Computed values

GaAlNP (space group Pmc2_1), at 6 GPa; MS0; volume: 14.4 Å³ per atom
ScZrSnC (space group P6_3mc); SOGGA; theoretical band gap: 0.00 eV
MgLuNO (space group Pmma); DFT (PBEsol); bulk modulus: 131 GPa
InAl3As4 (space group R3m); DFT (r2SCAN) (remark: without LO-TO splitting); highest zone-center phonon frequency: 381 cm⁻¹
LaNiAl3 (space group I-4m2); rMS-RPBEl; volume: 19.6 Å³ per atom
PtCdAgZn (space group P4mm); vdW-DF3-opt2; volume: 16.7 Å³ per atom
AgCu (space group R-3m); PET-OMAD-S (machine-learned potential); bulk modulus: 132 GPa
Ca2Au3Si (space group Pmm2); DFT (PBEsol); bulk modulus: 70 GPa
Sc2YAl2N5 (space group R-3m); DFT (r2SCAN); density: 4.675 g/cm³; mean distance to the nearest neighbour: 2.178 Å; lattice constant a: 3.132 Å; lattice constant c: 38.00 Å; mean distance from the Y site to its 6 nearest neighbours: 2.335 Å
Pd5CdP (space group P4/mmm); DFT (PBEsol); formation energy: -0.49 eV per atom
NbRh2Zn (space group Fm-3m); hybrid DFT (HSE06); volume: 14.5 Å³ per atom
InAlSb2 (space group Pmn2_1); hybrid DFT (HSE06); theoretical smallest direct gap: 1.093 eV